Simulation summary

compound	case	functional	remark	result
amorphous 55.4SiO2·44.6CaO	-	r²SCAN+rVV10	a learned potential made the glass	specific heat capacity in the harmonic approximation at 100 K 0.294 J g⁻¹ K⁻¹; specific heat capacity in the harmonic approximation at 150 K 0.447 J g⁻¹ K⁻¹; specific heat capacity in the harmonic approximation at 200 K 0.566 J g⁻¹ K⁻¹; specific heat capacity in the harmonic approximation at 250 K 0.659 J g⁻¹ K⁻¹; specific heat capacity in the harmonic approximation at 300 K 0.733 J g⁻¹ K⁻¹; specific heat capacity in the harmonic approximation at 400 K 0.840 J g⁻¹ K⁻¹
amorphous As43Se17S40 (at.%)	-	r²SCAN+rVV10	a learned potential made the glass; this method failed its lab check; its conductivities tend to be low	thermal conductivity (Allen-Feldman, 100 K) 0.143 W m-1 K-1; thermal conductivity (Allen-Feldman, 150 K) 0.154 W m-1 K-1; thermal conductivity (Allen-Feldman, 200 K) 0.160 W m-1 K-1; thermal conductivity (Allen-Feldman, 250 K) 0.163 W m-1 K-1; thermal conductivity (Allen-Feldman, 400 K) 0.167 W m-1 K-1; thermal conductivity (Allen-Feldman, 500 K) 0.168 W m-1 K-1
amorphous B47Al33Si20 oxynitride with 45% N	-	r²SCAN+rVV10	a learned potential made the glass	specific heat capacity in the harmonic approximation at 500 K 1.10 J g⁻¹ K⁻¹; specific heat capacity in the harmonic approximation at 600 K 1.18 J g⁻¹ K⁻¹
amorphous 28.7BaO·27.9Bi2O3·43.3SiO2	-	r²SCAN+rVV10	a learned potential made the glass; this method failed its lab check; its conductivities tend to be low	thermal conductivity (Allen-Feldman, 100 K) 0.280 W m-1 K-1; thermal conductivity (Allen-Feldman, 150 K) 0.348 W m-1 K-1; thermal conductivity (Allen-Feldman, 200 K) 0.392 W m-1 K-1; thermal conductivity (Allen-Feldman, 250 K) 0.422 W m-1 K-1; thermal conductivity (Allen-Feldman, 400 K) 0.473 W m-1 K-1; thermal conductivity (Allen-Feldman, 500 K) 0.491 W m-1 K-1
amorphous Ga2O3-In2O3 (molar ratio 68:32)	-	r²SCAN+rVV10	a learned potential made the glass; this method failed its lab check; its conductivities tend to be low	κAF(300 K) 0.816 W m-1 K-1; thermal diffusivity a (T = 300 K) 0.321 mm²/s
amorphous ZnO–Ga2O3–ZrO2 (65.5 mol% ZnO, 17 mol% Ga2O3, 17.5 mol% ZrO2)	-	r²SCAN+rVV10	a learned potential made the glass; this method failed its lab check; its conductivities tend to be low	thermal conductivity (Allen-Feldman, 600 K) 0.978 W m-1 K-1
amorphous Co62W5B33 (at.%)	-	r2SCAN	a learned potential made the glass	specific heat capacity in the harmonic approximation at 100 K 0.189 J g⁻¹ K⁻¹; specific heat capacity in the harmonic approximation at 150 K 0.280 J g⁻¹ K⁻¹; specific heat capacity in the harmonic approximation at 200 K 0.342 J g⁻¹ K⁻¹; specific heat capacity in the harmonic approximation at 250 K 0.383 J g⁻¹ K⁻¹; specific heat capacity in the harmonic approximation at 300 K 0.412 J g⁻¹ K⁻¹; specific heat capacity in the harmonic approximation at 400 K 0.447 J g⁻¹ K⁻¹
amorphous Pd80Si20	-	r2SCAN	a learned potential made the glass	Kubo-Greenwood resistivity at 300 K 94.9 uOhm cm
amorphous Al2O3–HfO2–Nb2O5 (56.9 mol% Al2O3, 37.4 mol% HfO2, 5.7 mol% Nb2O5)	-	r²SCAN+rVV10	a learned potential made the glass	average Born effective charge of Al 2.92 e; average Born effective charge of Hf 4.70 e; average Born effective charge of Nb 5.24 e; average Born effective charge of O -2.07 e
amorphous 13La2O3·24B2O3·10SiO2·53MgO	-	r²SCAN+rVV10	a learned potential made the glass	mass density (ρ) 3.71 g/cm^3
amorphous H26N31Si43 (ρ = 1.986 g/cm³)	-	r²SCAN+rVV10	a learned potential made the glass	clamped-ion relative permittivity 5.15; total static dielectric constant 7.61
amorphous O60Sc40	N(i) center, mean over sites	HSE06	this method missed its lab check; a learned potential made the glass	Et − EV, vertical transition +1 → 0 4.61 eV; vertical charge transition level below the CBM, charge +1 to 0 0.84 eV; Et − EV, vertical transition 0 → +1 0.63 eV; vertical charge transition level below the CBM, charge 0 to +1 4.84 eV; Et − EV, vertical transition 0 → -1 4.24 eV; vertical charge transition level below the CBM, charge 0 to -1 1.22 eV